PET-MAD-S 1.6 (machine-learned potential) gives Hf2Ti2Si3Ge (space group Pm) a heat of formation of -0.77 eV atom⁻¹.
optB88-vdW predicts that V6CoNi (space group Pm-3) has a heat of formation of -0.19 eV atom⁻¹.
MACE-MPA-0 (machine-learned potential) predicts that LiAgBi2O6 (space group R32) has a heat of formation of -1.02 eV atom⁻¹.
PBE+D3(BJ) gives Sb4S3Te3 (space group R3m) a heat of formation of -0.24 eV atom⁻¹.
PBE predicts that TiSiC2 (space group R3m) (remark: doubtful: it includes the strain energy of another functional's geometry) has a heat of formation of -0.13 eV atom⁻¹.
PBE+D3(BJ) predicts that Bi4S3Te3 (space group P2/m) has a heat of formation of -0.32 eV atom⁻¹.
SCAN predicts that LaCrTeO6 (space group P-31m) (remark: doubtful: it includes the strain energy of another functional's geometry) has a heat of formation of -2.19 eV atom⁻¹.
r2SCAN predicts that Ba2ZrNbO6 (space group P4/mmm) (initial structure: P4mm) has a heat of formation of -3.34 eV atom⁻¹.
PBEsol predicts that Pb13Si3 (space group P3m1) has a heat of formation of 0.44 eV atom⁻¹.
In experiments on Mn2TiO4 (phase not stated), the formation enthalpy is -1750 kJ/mol (298 K). PBEsol gives spinel Mn2TiO4 (space group Fd-3m) (remark: not the ground state) a heat of formation of -2.09 eV atom⁻¹.
PBEsol gives BaSrP4O12 (space group P2/m) a heat of formation of -2.39 eV atom⁻¹.
PBEsol gives BaCaCd2O4 (space group P4/mmm) (remark: doubtful: it includes the strain energy of another functional's geometry) a heat of formation of -1.86 eV atom⁻¹.
r2SCAN gives SnSiO4 (space group C2) (remark: doubtful: it includes the strain energy of another functional's geometry) a heat of formation of -2.23 eV atom⁻¹.
optB88-vdW predicts that Hf2TaC3 (space group C2/m) (ordered, space group C2/m, 50% unlike pairs) (remark: doubtful: it includes the strain energy of another functional's geometry) has a heat of formation of -1.00 eV atom⁻¹.
PBEsol gives NaBiHf2O6 (space group Fm-3m) a heat of formation of -2.56 eV atom⁻¹.
r2SCAN gives AgAs2 (space group Pa-3) (remark: doubtful: it includes the strain energy of another functional's geometry) a heat of formation of 0.20 eV atom⁻¹.
PBE predicts that HfSiC2 (space group Cm) (remark: doubtful: it includes the strain energy of another functional's geometry) has a heat of formation of -0.09 eV atom⁻¹.
PBE+U predicts that CsInMn2F10 (space group Pmma) has a heat of formation of -2.75 eV atom⁻¹.
r2SCAN+D3(BJ) predicts that SrGa2Al2 (space group Imm2) (remark: doubtful: it includes the strain energy of another functional's geometry) has a heat of formation of -0.38 eV atom⁻¹.
PBE gives Li2CS3 (space group C2/m) a heat of formation of -0.41 eV atom⁻¹.
PET-OMat-S (machine-learned potential) predicts that La3InB (space group Pm-3m) has a heat of formation of -0.18 eV atom⁻¹.
r2SCAN predicts that Ta6NbC7 (space group Immm) has a heat of formation of -0.74 eV atom⁻¹.
BLYP predicts that ZrMoSiGe (space group P4/mmm) (remark: doubtful: it includes the strain energy of another functional's geometry) has a heat of formation of -0.03 eV atom⁻¹.
PET-OMat-S (machine-learned potential) gives TaMo3N2 (space group C2/m) a heat of formation of -0.42 eV atom⁻¹.
PET-OMat-S (machine-learned potential) gives InBNAs (space group P3m1) a heat of formation of -0.07 eV atom⁻¹.
PBEsol gives Zn4GeSiO8 (space group I-4) a heat of formation of -1.83 eV atom⁻¹.
PBE gives Li8GeO6 (space group R-3) (remark: doubtful: it includes the strain energy of another functional's geometry) a heat of formation of -1.83 eV atom⁻¹.
rev-vdW-DF2 predicts that TaSnS2Se2 (space group P3m1) (remark: doubtful: it includes the strain energy of another functional's geometry) has a heat of formation of -0.49 eV atom⁻¹.
rev-vdW-DF2 predicts that SnSi4C3Ge2 (space group P3m1) has a heat of formation of 0.10 eV atom⁻¹.
PET-OMat-S (machine-learned potential) predicts that BaLi2 (space group P6/mmm) has a heat of formation of 0.06 eV atom⁻¹.
LDA gives TiMoSe2Te2 (space group Pm) a heat of formation of -0.58 eV atom⁻¹.
PBE predicts that Pb2SnTiO6 (space group R3m) has a heat of formation of -1.84 eV atom⁻¹.